Calculations on AuSbTe2 [Amm2] with DFT-HSE06 yield a theoretical band gap of 0.00 eV.